Relaxed structures from a DFT study of Zn on Al's site at the As core of the 90° Shockley partial in AlAs (F-43m)

They can include metastable forms and reference structures, such as a clean host or a free molecule. Learned potentials proposed many of the starting structures, and made any amorphous part.

The defect in the dipole's cell (Al287As288Zn, charge -3), relaxed in r2SCAN:
576
Lattice="19.6482 -19.728 0.0167 22.0094 19.728 -0.0284 0 0 16.0645" pbc="T T T"
As 20.443 -16.854 0.033
Al 22.737 -16.024 0.028
As 15.681 -13.561 0.022
As 22.639 -13.56 0.015
Al 18.003 -12.739 0.021
As 10.99 -10.266 0.028
As 17.979 -10.271 0.014
Al 20.301 -9.45 0.009
Al 13.323 -9.431 0.006
As 20.341 -6.986 0.006
Al 29.553 -6.201 0.005
Al 8.611 -6.126 0.024
Al 15.715 -6.148 0.004
As 36.281 -3.793 0
As 8.519 -3.668 0.027
Al 3.817 -2.868 0.028
Al 18.208 -2.867 0.001
As 18.575 -0.424 -0.005
As 38.288 -0.433 -0.004
Al 7.934 0.402 0.047
As 35.476 2.819 0.018
As 21.199 2.88 -0.007
Al 30.666 3.632 0.031
Al 37.787 3.695 0.007
Al 16.693 3.765 -0.005
As 30.652 6.125 0.027
As 16.757 6.207 -0.002
As 23.641 6.173 -0.004
Al 19.055 7.011 -0.003
Al 25.977 6.982 0
Al 32.993 6.963 0.002
As 19.065 9.462 0.003
As 26.003 9.45 0.002
Al 14.461 10.228 0.012
Al 21.369 10.283 -0.001
Al 28.331 10.276 0.009
As 14.432 12.665 0.044
As 21.323 12.74 0.003
As 28.299 12.745 0
Al 16.72 13.498 -0.002
Al 23.631 13.563 0
As 23.518 16.021 -0.001
Al 18.883 16.833 -0.001
As 3.466 -0.419 0.098
Al 1.134 0.417 0.056
Al 31.954 -2.981 0.179
Al 13.979 0.617 0.252
As 32.523 -0.592 0.66
Al 11.656 0.607 1.363
As 34.764 -0.615 1.809
As 12.259 -3.576 1.864
As 28.831 -0.471 1.874
Al 24.387 0.423 1.926
As 10.974 2.932 1.923
As 16.981 -16.847 2.037
Al 19.288 -16.02 2.038
As 19.176 -13.559 2.027
As 26.069 -13.526 1.995
Al 14.473 -12.771 2.029
Al 21.485 -12.738 2.021
As 14.475 -10.282 2.021
As 21.453 -10.277 2.014
As 28.339 -10.279 1.993
Al 16.81 -9.452 2.022
Al 30.655 -9.52 2.001
Al 9.831 -9.403 2.039
Al 23.76 -9.446 2.01
As 30.644 -7.094 2.001
As 16.855 -6.979 2.024
As 23.791 -6.99 2.004
As 9.842 -6.906 2.029
Al 19.193 -6.16 2.014
Al 26.104 -6.178 1.996
Al 12.192 -6.061 1.959
As 5.034 -3.674 2.043
As 19.33 -3.696 2.016
As 26.201 -3.72 1.983
Al 35.151 -3.039 2.027
Al 21.674 -2.858 1.997
Al 28.518 -2.927 1.983
Al 14.702 -2.815 1.989
As 22.024 -0.408 1.983
Al 17.546 0.414 2.034
Al 39.327 0.424 2.016
As 4.233 2.868 2.015
As 17.772 2.876 2.005
As 24.703 2.876 1.983
Al 34.192 3.562 2.015
Al 20.078 3.71 2.007
Al 27.083 3.662 1.984
Al 6.493 3.754 1.972
Al 13.24 3.797 1.97
As 27.149 6.142 2.002
As 34.15 6.075 2.007
As 13.301 6.23 2.001
As 20.181 6.171 2.008
Al 8.718 7.012 1.957
Al 15.608 6.996 2.008
Al 22.496 6.998 2.008
Al 29.495 6.963 2.037
As 15.612 9.436 2.021
As 22.523 9.461 2.012
As 29.516 9.453 2.02
Al 17.907 10.264 2.016
Al 24.844 10.284 2.013
As 17.862 12.713 2.024
As 24.811 12.75 2.013
Al 20.152 13.551 2.013
Al 27.132 13.589 2.014
As 20.036 16.006 2.013
Al 22.321 16.847 2.006
As 22.005 19.302 2.016
Al 32.94 -6.312 2.097
Al 7.359 -2.794 2.071
As 15.272 -0.42 2.066
Al 4.655 0.422 2.08
As 31.76 2.782 2.099
As 32.9 -3.894 2.205
As 7.036 -0.344 2.192
Al 31.097 0.38 2.344
As 11.797 -0.389 3.679
Al 11.203 -2.761 3.934
Al 27.737 0.385 3.873
As 20.444 -16.855 4.046
Al 22.742 -16.028 4.042
As 15.675 -13.573 4.035
As 22.631 -13.57 4.03
Al 17.999 -12.748 4.032
Al 24.928 -12.743 4.019
As 10.993 -10.278 4.04
As 17.978 -10.281 4.026
As 24.885 -10.292 4.016
Al 20.299 -9.458 4.021
Al 27.19 -9.491 4.005
Al 13.316 -9.406 4.022
As 27.184 -7.055 4.006
As 20.341 -6.996 4.016
As 13.338 -6.912 3.999
Al 29.503 -6.328 4.007
Al 22.658 -6.161 4.009
Al 15.697 -6.124 4.03
Al 8.686 -6.012 4.042
As 29.496 -3.916 3.98
As 15.803 -3.655 4.038
As 22.786 -3.703 4.001
As 8.717 -3.494 4.048
Al 3.79 -2.875 4.041
Al 18.188 -2.85 4.022
Al 25.111 -2.876 3.99
As 3.444 -0.422 4.038
As 25.41 -0.423 3.968
As 38.122 -0.424 3.963
Al 1.115 0.416 4.036
Al 14.094 0.393 4.04
Al 20.928 0.421 4.025
Al 35.727 0.392 3.959
As 28.227 2.824 4.013
As 35.45 2.848 4.016
As 14.329 2.866 3.965
As 21.218 2.876 4.009
As 7.571 3.011 4.005
Al 16.628 3.693 4.005
Al 23.557 3.7 4.002
Al 37.784 3.684 4.007
Al 9.871 3.783 3.954
As 9.862 6.227 3.959
As 16.725 6.153 4.017
As 23.658 6.169 4.009
Al 12.16 7.017 4.004
Al 19.028 6.983 4.017
Al 25.995 6.984 4.013
Al 32.996 6.95 4.022
As 12.152 9.448 4.008
As 19.05 9.441 4.025
As 26.029 9.463 4.015
Al 14.465 10.216 4.039
Al 21.355 10.273 4.02
Al 28.359 10.313 4.025
As 21.31 12.732 4.024
As 28.362 12.804 4.016
Al 16.71 13.518 4.041
Al 23.617 13.557 4.018
As 23.496 16.015 4.017
Al 18.863 16.851 4.013
As 36.263 -3.761 4.076
As 18.581 -0.408 4.078
Al 30.643 3.62 4.107
As 30.65 6.112 4.063
As 14.44 12.643 4.078
Al 31.721 -3.029 4.186
Al 8.056 0.613 4.282
As 31.212 -0.617 4.595
Al 10.375 0.605 5.39
As 28.901 -0.634 5.751
As 10.987 2.938 5.941
Al 19.267 -16.035 6.05
As 19.162 -13.57 6.044
As 26.065 -13.529 6.04
Al 21.474 -12.75 6.038
Al 14.511 -12.731 6.045
As 14.492 -10.255 6.027
As 21.44 -10.289 6.032
As 28.337 -10.283 6.013
Al 23.747 -9.461 6.021
Al 30.648 -9.501 6.032
Al 9.833 -9.413 6.05
Al 16.824 -9.444 6.033
As 30.628 -7.073 6.039
As 16.868 -6.979 6.024
As 23.767 -7.008 6.019
As 9.842 -6.915 6.046
Al 19.203 -6.161 6.025
Al 26.08 -6.21 6.015
Al 12.189 -6.064 6.028
As 26.151 -3.762 6.006
As 5.011 -3.704 6.036
As 19.34 -3.703 6.018
As 12.25 -3.574 6.028
Al 28.474 -3.048 5.992
Al 21.683 -2.866 6.016
Al 7.323 -2.811 6.039
As 34.82 -0.456 6.027
As 22.045 -0.42 6.022
Al 24.379 0.42 6.013
Al 39.255 0.408 6.007
As 4.221 2.872 6.038
As 17.75 2.868 6.017
As 24.697 2.875 6.015
Al 13.274 3.731 5.982
Al 20.07 3.694 6.013
Al 27.068 3.668 6.019
Al 6.492 3.752 6.037
As 27.147 6.145 6.025
As 13.296 6.182 5.999
As 20.177 6.158 6.02
As 34.201 6.157 6.033
Al 8.718 7.004 5.978
Al 15.597 6.983 6.027
Al 22.494 6.985 6.016
As 15.607 9.428 6.048
As 22.521 9.448 6.022
As 29.515 9.453 6.037
Al 17.901 10.265 6.034
Al 24.841 10.269 6.022
As 17.857 12.717 6.05
As 24.803 12.733 6.02
Al 20.144 13.566 6.029
Al 27.121 13.568 6.017
As 20.024 16.025 6.029
Al 22.312 16.858 6.022
As 21.985 19.316 6.009
As 16.951 -16.856 6.052
Al 32.925 -6.271 6.088
Al 35.084 -2.914 6.07
Al 14.664 -2.794 6.065
As 6.758 -0.411 6.11
Al 4.484 0.41 6.076
Al 17.381 0.42 6.071
As 31.953 2.84 6.104
Al 34.278 3.681 6.061
Al 29.493 6.963 6.063
As 32.867 -3.847 6.153
As 14.994 -0.347 6.187
Al 32.543 0.425 6.333
As 10.228 -0.406 7.687
Al 10.839 -2.787 7.942
Al 28.055 0.342 7.911
As 22.628 -13.57 8.046
Al 24.916 -12.713 8.035
As 17.976 -10.274 8.047
As 24.882 -10.27 8.032
Al 20.297 -9.454 8.042
Al 27.192 -9.48 8.022
Al 13.324 -9.434 8.041
As 13.367 -6.956 8.015
As 20.337 -6.99 8.039
As 27.187 -7.043 8.027
Al 29.492 -6.267 8.047
Al 22.658 -6.16 8.032
Al 15.716 -6.15 8.036
As 29.517 -3.85 8.037
As 15.851 -3.692 8.029
As 22.792 -3.699 8.027
Al 18.213 -2.869 8.031
Al 25.12 -2.855 8.017
As 18.584 -0.426 8.023
As 25.583 -0.423 7.958
As 38.19 -0.42 8.041
Al 20.908 0.419 8.01
As 28.277 2.814 7.995
As 7.634 2.877 8.018
As 21.205 2.874 8.023
As 14.41 3.016 8.016
Al 23.545 3.702 8.02
Al 37.775 3.687 8.045
Al 9.888 3.769 7.955
Al 16.694 3.763 8.029
As 9.859 6.211 7.982
As 16.758 6.205 8.036
As 23.645 6.165 8.027
Al 12.165 6.991 8.008
Al 19.055 7.01 8.029
Al 25.982 6.972 8.033
As 12.156 9.426 8.014
As 26.006 9.443 8.033
As 19.067 9.461 8.036
Al 21.369 10.286 8.03
Al 28.333 10.272 8.044
As 21.322 12.744 8.031
As 28.301 12.741 8.032
Al 16.69 13.552 8.05
Al 23.629 13.566 8.028
As 23.515 16.024 8.022
Al 18.845 16.855 8.038
As 20.433 -16.858 8.059
Al 22.728 -16.031 8.057
As 15.677 -13.566 8.058
Al 17.998 -12.743 8.055
As 10.992 -10.275 8.062
Al 8.612 -6.128 8.056
As 8.52 -3.67 8.058
As 36.226 -3.729 8.084
Al 3.813 -2.866 8.053
As 3.45 -0.418 8.115
Al 35.808 0.344 8.149
Al 1.109 0.412 8.061
Al 7.937 0.402 8.078
As 35.463 2.826 8.064
Al 30.677 3.577 8.107
As 30.666 6.086 8.061
Al 32.997 6.951 8.052
Al 14.453 10.247 8.052
As 14.414 12.688 8.088
Al 31.771 -2.944 8.151
As 31.448 -0.578 8.154
Al 13.98 0.618 8.284
Al 11.656 0.608 9.396
As 12.26 -3.577 9.896
As 26.069 -13.528 10.026
As 21.447 -10.282 10.048
As 28.341 -10.278 10.026
Al 23.753 -9.453 10.045
Al 30.659 -9.511 10.037
As 30.646 -7.087 10.036
As 23.778 -6.999 10.041
Al 19.193 -6.161 10.048
Al 26.089 -6.188 10.035
Al 12.192 -6.063 9.991
As 26.176 -3.736 10.029
Al 21.673 -2.86 10.032
Al 28.485 -2.926 10.035
Al 14.703 -2.817 10.02
As 28.811 -0.486 10.044
As 22.02 -0.411 10.018
Al 24.386 0.411 9.954
Al 39.334 0.416 10.031
As 4.23 2.868 10.043
As 10.974 2.934 9.956
As 17.774 2.872 10.036
As 24.709 2.866 10.017
Al 27.095 3.645 10.019
Al 20.08 3.706 10.035
Al 6.492 3.753 10.003
Al 13.24 3.799 10.002
As 27.154 6.13 10.031
As 13.3 6.234 10.034
As 20.183 6.167 10.037
Al 8.719 7.014 9.99
Al 15.606 7.003 10.041
Al 22.497 6.996 10.035
As 29.519 9.439 10.05
As 22.525 9.46 10.039
Al 17.904 10.273 10.042
Al 24.844 10.285 10.039
As 17.859 12.721 10.044
As 24.811 12.751 10.039
Al 20.148 13.558 10.038
Al 27.132 13.591 10.042
As 20.035 16.01 10.031
Al 22.318 16.848 10.028
As 22.013 19.303 10.029
As 16.975 -16.851 10.072
Al 19.278 -16.025 10.068
As 19.174 -13.563 10.059
Al 14.473 -12.773 10.069
Al 21.481 -12.743 10.054
As 14.476 -10.282 10.055
Al 16.81 -9.452 10.056
Al 9.831 -9.407 10.072
As 16.855 -6.979 10.057
As 9.842 -6.909 10.061
Al 32.915 -6.201 10.112
As 5.034 -3.672 10.069
As 19.329 -3.697 10.05
Al 7.358 -2.793 10.1
Al 35.105 -2.809 10.096
As 15.273 -0.422 10.095
As 34.594 -0.435 10.097
Al 4.65 0.421 10.099
Al 17.548 0.41 10.061
Al 34.208 3.546 10.088
As 34.156 6.067 10.053
Al 29.504 6.943 10.069
As 15.61 9.445 10.053
As 32.864 -3.765 10.179
As 7.032 -0.343 10.219
As 31.799 2.729 10.154
Al 31.23 0.281 10.368
As 11.798 -0.388 11.711
Al 35.905 0.361 11.948
As 24.887 -10.293 12.048
Al 27.192 -9.491 12.037
As 27.187 -7.057 12.04
As 13.337 -6.912 12.032
Al 29.505 -6.325 12.042
Al 22.657 -6.162 12.047
As 29.503 -3.92 12.017
As 22.779 -3.705 12.043
Al 25.103 -2.881 12.034
Al 11.202 -2.76 11.965
As 25.367 -0.426 12.021
As 38.271 -0.42 12.046
Al 27.677 0.397 11.958
As 14.33 2.866 11.995
As 21.216 2.876 12.039
As 7.57 3.013 12.037
Al 16.628 3.693 12.034
Al 23.554 3.702 12.025
Al 37.784 3.693 12.05
Al 9.871 3.786 11.986
As 9.864 6.231 11.992
As 16.726 6.152 12.044
As 23.657 6.171 12.037
Al 12.162 7.023 12.037
Al 19.03 6.98 12.042
Al 25.993 6.989 12.034
As 19.053 9.437 12.045
As 12.155 9.455 12.043
As 26.027 9.467 12.042
Al 21.356 10.272 12.046
Al 28.36 10.314 12.049
As 21.313 12.73 12.045
As 28.361 12.805 12.044
Al 23.618 13.557 12.044
As 23.499 16.015 12.039
Al 18.882 16.855 12.042
As 20.444 -16.855 12.075
Al 22.741 -16.029 12.072
As 15.688 -13.564 12.07
As 22.633 -13.57 12.061
Al 18.005 -12.742 12.066
Al 24.93 -12.743 12.05
As 10.992 -10.279 12.074
As 17.982 -10.276 12.06
Al 20.301 -9.456 12.056
Al 13.314 -9.407 12.054
As 20.34 -6.995 12.052
Al 15.695 -6.124 12.062
Al 8.684 -6.01 12.072
As 15.8 -3.656 12.07
As 36.275 -3.747 12.057
As 8.716 -3.492 12.079
Al 3.792 -2.875 12.068
Al 18.185 -2.851 12.054
As 3.454 -0.421 12.063
As 18.574 -0.409 12.11
Al 1.129 0.417 12.053
Al 14.095 0.393 12.07
Al 20.917 0.421 12.053
As 28.225 2.827 12.056
As 35.483 2.832 12.079
As 30.654 6.09 12.092
Al 32.994 6.946 12.059
Al 14.46 10.252 12.058
As 14.432 12.687 12.077
Al 16.711 13.543 12.052
Al 31.717 -2.993 12.223
Al 30.667 3.583 12.158
Al 8.051 0.613 12.311
As 31.285 -0.596 12.763
Al 10.372 0.604 13.419
As 28.943 -0.616 13.775
As 28.344 -10.275 14.046
Al 26.094 -6.203 14.049
As 26.177 -3.756 14.043
Al 28.497 -3.017 14.009
As 34.9 -0.473 13.977
Al 24.334 0.438 14.037
Al 39.37 0.421 14.046
As 10.986 2.937 13.972
As 17.749 2.869 14.048
As 24.684 2.888 14.045
Al 13.274 3.73 14.013
Al 20.068 3.697 14.043
Al 27.052 3.697 14.031
As 13.297 6.181 14.03
As 20.176 6.16 14.05
Al 8.721 7.011 14.012
Al 22.493 6.987 14.045
Al 27.12 13.569 14.047
As 16.972 -16.851 14.09
Al 19.279 -16.027 14.086
As 19.173 -13.563 14.077
As 26.068 -13.525 14.073
Al 14.509 -12.729 14.073
Al 21.482 -12.744 14.071
As 14.493 -10.252 14.06
As 21.448 -10.283 14.065
Al 23.755 -9.454 14.054
Al 30.655 -9.49 14.068
Al 9.831 -9.407 14.078
Al 16.824 -9.442 14.066
As 30.651 -7.06 14.07
As 16.866 -6.977 14.058
As 23.78 -7.001 14.054
As 9.841 -6.91 14.077
Al 32.949 -6.257 14.114
Al 19.2 -6.16 14.059
Al 12.188 -6.062 14.06
As 5.009 -3.703 14.068
As 19.333 -3.702 14.053
As 12.249 -3.572 14.06
Al 21.673 -2.865 14.051
Al 35.154 -2.902 14.062
Al 7.321 -2.81 14.071
Al 14.662 -2.793 14.097
As 6.756 -0.41 14.143
As 22.015 -0.417 14.061
Al 4.482 0.411 14.11
Al 17.378 0.422 14.103
As 4.221 2.874 14.07
Al 34.259 3.666 14.08
Al 6.492 3.754 14.07
As 27.139 6.167 14.053
As 34.203 6.152 14.066
Al 15.596 6.987 14.051
Al 29.49 6.972 14.077
As 15.606 9.434 14.061
As 22.52 9.451 14.052
As 29.513 9.46 14.063
Al 17.906 10.256 14.053
Al 24.84 10.272 14.051
As 17.869 12.702 14.051
As 24.801 12.735 14.051
Al 20.155 13.555 14.056
As 20.047 16.01 14.052
Al 22.331 16.852 14.054
As 22.065 19.314 14.058
As 32.924 -3.831 14.168
As 14.992 -0.347 14.219
As 31.942 2.824 14.165
Zn 32.681 0.47 14.454
As 10.226 -0.405 15.718
Al 27.96 0.407 15.871
As 13.366 -6.953 16.047
Al 25.125 -2.858 16.038
Al 10.838 -2.785 15.975
As 25.553 -0.413 15.969
Al 20.894 0.427 16.049
Al 35.958 0.366 15.958
As 28.255 2.856 16.014
As 14.41 3.015 16.047
Al 9.887 3.767 15.987
As 9.859 6.21 16.015
Al 12.165 6.986 16.039
As 12.159 9.422 16.046
Al 24.927 -12.698 16.067
As 24.903 -10.249 16.064
Al 27.215 -9.449 16.053
As 27.238 -6.998 16.058
Al 22.663 -6.157 16.063
As 15.848 -3.69 16.063
As 22.795 -3.695 16.057
As 29.628 -3.744 16.056
As 7.633 2.877 16.051
Al 23.536 3.711 16.051
